Simulation summary

## TaNb3 in Fm-3m, (110) surface, 11.7 Å film
r2SCAN meta-GGA results
computed band gap: 0.00 eV

## rock salt gallium mononitride, neutral nitrogen vacancy, supercell size: 32 atoms
DFT (PBE) results
mean outward shift of the defect site's first shell of neighbours: 0.028 Å
largest shift of a host atom: 0.028 Å

## lithium hydride in Fm3̄m, #225, neutral hydrogen vacancy, supercell size: 54 atoms
HSE06 hybrid DFT results
computed widest gap near the Fermi level: 2.155 eV
computed gap between filled and empty levels: 1.350 eV
net spin moment of the cell: 1 μB
largest spin moment on one atom: 0.015 μB

## SiO2 in C2, Ga substituting for Si (site 3 of 4), 12.5% Ga
HSE06@PBE results
computed widest gap near the Fermi level: 6.133 eV
computed gap between filled and empty levels: 0.532 eV
net spin moment of the cell: 1 μB
largest spin moment on one atom: 0.154 μB
expt.: undoped SiO2 (phase not stated): band gap = 9.0 eV (indirect)

## Al₂PAs in Cm, #8
mBJ results
computed widest gap near the Fermi level: 2.188 eV
computed gap between filled and empty levels: 2.188 eV

## (0001) hcp elemental rhodium surface, 17.5 Å thick film
DFT (PBEsol) results
work function: 5.36 eV
expt.: Rh (Fm-3m): work function = 4.6 eV (photoelectric)

## InGaSc₂N₄ in P3m1, #156, tin atom occupying a gallium lattice site, site fraction 1/4
DFT (PBE) results
computed widest gap near the Fermi level: 1.285 eV
computed gap between filled and empty levels: 0.000 eV

## zinc blende gallium monophosphide in F4̄3m, #216
DFT (PBEsol) results
remark: doubtful
longitudinal speed of sound in a polycrystal: 6.027 km/s
transverse speed of sound in a polycrystal: 3.571 km/s
elastic Debye temperature: 433.3 K
expt.: longitudinal speed of sound = 6.33 km/s, transverse speed of sound = 3.75 km/s, Debye temperature = 450 K (zincblende)